Computed values

Q: What does HSE06 hybrid DFT give for tetragonal Cs2PdHgBr6 (No. 139) (uniaxial [100] strain of -3%, laterally clamped)?
A: The mean NN distance is 2.743 angstrom, the shortest bond length from Br to its first coordination sphere is 2.445 angstrom and the maximum distance from Br to its first-shell neighbors is 2.467 angstrom.

Task: estimate the r2SCAN meta-GGA result for monoclinic H8NC3Cl (No. 14) (uniaxial [010] strain of +2.4%, laterally clamped).
Answer: mean NN distance 1.158 angstrom, shortest bond length from H to its first coordination sphere 1.039 angstrom and maximum distance from H to its first-shell neighbors 1.096 angstrom

Task: estimate the r2SCAN meta-GGA result for hexagonal GeSe (No. 194) (+2.4% (10-10) biaxial strain, out-of-plane dimension fixed).
Answer: mean NN distance 2.858 angstrom, shortest bond length from Se to its first coordination sphere 2.858 angstrom and maximum distance from Se to its first-shell neighbors 2.896 angstrom

Q: What does r2SCAN meta-GGA give for trirutile-type Li2TiF6 (+2.4% (100) biaxial strain, out-of-plane dimension fixed)?
A: The mean NN distance is 1.916 angstrom, the shortest bond length from F to its first coordination sphere is 1.884 angstrom and the maximum distance from F to its first-shell neighbors is 2.115 angstrom.

Task: estimate the r2SCAN meta-GGA result for orthorhombic HfSc2PdCu2Zn3 (No. 38) (+1.5% (001) biaxial strain, out-of-plane dimension fixed).
Answer: mean NN distance 2.641 angstrom, shortest bond length from Sc to its first coordination sphere 2.787 angstrom and maximum distance from Sc to its first-shell neighbors 3.452 angstrom

Task: estimate the DFT (PBEsol) result for cubic Fe (No. 225) (shear strain of +2.4% between the [001] and [110] directions).
Answer: mean NN distance 2.386 angstrom, shortest bond length from Fe to its first coordination sphere 2.386 angstrom and maximum distance from Fe to its first-shell neighbors 2.427 angstrom

Task: estimate the r2SCAN meta-GGA result for orthorhombic SrFeN2 (No. 64) (+2.25% (100) biaxial strain, out-of-plane dimension fixed).
Answer: mean NN distance 1.970 angstrom, shortest bond length from Fe to its first coordination sphere 1.738 angstrom and maximum distance from Fe to its first-shell neighbors 1.897 angstrom

Task: estimate the r²SCAN+D3(BJ) result for rhombohedral Pt3PdSe8 (No. 166) (shear strain of +3.6% between the [11-20] and [0001] directions).
Answer: mean NN distance 2.506 angstrom, shortest bond length from Pt to its first coordination sphere 2.504 angstrom and maximum distance from Pt to its first-shell neighbors 2.507 angstrom

Q: What does HSE06 hybrid DFT give for rhombohedral KNaBeGeCl6 (No. 146) (+2% (0001) biaxial strain, out-of-plane dimension fixed)?
A: The mean NN distance is 2.326 angstrom, the shortest bond length from Na to its first coordination sphere is 2.916 angstrom and the maximum distance from Na to its first-shell neighbors is 3.004 angstrom.

Q: What does r2SCAN meta-GGA give for a sheet of Tl3Ga3Se4Te2?
A: The mean NN distance is 2.582 angstrom, the geometric thickness (center to center of the outermost atoms) is 5.737 angstrom, the lattice constant a is 4.019 angstrom, the b lattice parameter is 21.11 angstrom and the average Tl-site bond length (4 nearest neighbors) is 2.793 angstrom.

Task: estimate the r2SCAN meta-GGA result for rhombohedral SrGe2Sb2 (No. 166) (in the unit cell of SrSn2Sb2).
Answer: mean NN distance 2.996 angstrom and average Ge-site bond length (6 nearest neighbors) 3.188 angstrom

Q: What does r2SCAN meta-GGA give for orthorhombic LiMgFeO3 (No. 44) (uniaxial [001] strain of +1.5%, laterally clamped)?
A: The mean NN distance is 2.036 angstrom, the shortest bond length from O to its first coordination sphere is 2.027 angstrom and the maximum distance from O to its first-shell neighbors is 2.272 angstrom.

Task: estimate the r2SCAN meta-GGA result for trigonal Ca2PdAu3In2 (No. 156) (+2% (0001) biaxial strain, out-of-plane dimension fixed).
Answer: mean NN distance 2.907 angstrom, shortest bond length from Pd to its first coordination sphere 2.820 angstrom and maximum distance from Pd to its first-shell neighbors 3.191 angstrom

Q: What does HSE06 hybrid DFT give for monoclinic Cu2HfSSe2 (No. 12) (uniaxial [010] strain of +2.4%, laterally clamped)?
A: The mean NN distance is 2.412 angstrom, the shortest bond length from Se to its first coordination sphere is 2.416 angstrom and the maximum distance from Se to its first-shell neighbors is 2.864 angstrom.

Task: estimate the r2SCAN meta-GGA result for monoclinic Sc8Cd3Ag (No. 12) (shear strain of +1.12% between the [010] and [100] directions).
Answer: mean NN distance 3.051 angstrom, shortest bond length from Sc to its first coordination sphere 3.034 angstrom and maximum distance from Sc to its first-shell neighbors 3.329 angstrom

Q: What does r2SCAN meta-GGA give for orthorhombic Nb5Pb (No. 65) (shear strain of +2.4% between the [001] and [100] directions)?
A: The mean NN distance is 2.836 angstrom, the shortest bond length from Pb to its first coordination sphere is 2.886 angstrom and the maximum distance from Pb to its first-shell neighbors is 3.498 angstrom.

Task: estimate the r2SCAN meta-GGA result for tetragonal Ti3Co2Cu (No. 123) (shear strain of +0.75% between the [001] and [100] directions).
Answer: mean NN distance 2.564 angstrom, shortest bond length from Co to its first coordination sphere 2.547 angstrom and maximum distance from Co to its first-shell neighbors 2.573 angstrom

Task: estimate the r2SCAN meta-GGA result for tetragonal MgTe (No. 119) (in the unit cell of MnTe).
Answer: mean NN distance 2.733 angstrom and average Mg-site bond length (4 nearest neighbors) 2.733 angstrom

Task: estimate the r2SCAN meta-GGA result for tetragonal FeRuCu2O8 (No. 82) (in the unit cell of FeRuAg2O8).
Answer: mean NN distance 1.819 angstrom and average Cu-site bond length (8 nearest neighbors) 2.414 angstrom

Q: What does DFT (PBEsol) give for orthorhombic Cr6FePt5 (No. 71) (in the unit cell of Cr6FeCo5)?
A: The mean NN distance is 2.251 angstrom and the average Pt-site bond length (8 nearest neighbors) is 2.518 angstrom.

Task: estimate the HSE06 hybrid DFT result for trigonal In4Al2P5As (No. 156) (+1.6% (0001) biaxial strain, out-of-plane dimension fixed).
Answer: mean NN distance 2.498 angstrom, shortest bond length from In to its first coordination sphere 2.555 angstrom and maximum distance from In to its first-shell neighbors 2.595 angstrom

Task: estimate the r2SCAN meta-GGA result for trigonal ZrSiC2 (No. 156) (+1.5% (0001) biaxial strain, out-of-plane dimension fixed).
Answer: mean NN distance 1.980 angstrom, shortest bond length from Si to its first coordination sphere 1.849 angstrom and maximum distance from Si to its first-shell neighbors 2.047 angstrom

Task: estimate the r2SCAN meta-GGA result for a sheet of MgC12.
Answer: mean NN distance 1.504 angstrom, geometric thickness (center to center of the outermost atoms) 3.723 angstrom and lattice constant a 4.312 angstrom

Task: estimate the rev-vdW-DF2 result for ZrMo2O8 (P-3m1) (+2% uniaxial strain along [11-20], other dimensions held).
Answer: mean NN distance 1.796 angstrom, shortest bond length from Mo to its first coordination sphere 1.713 angstrom and maximum distance from Mo to its first-shell neighbors 1.803 angstrom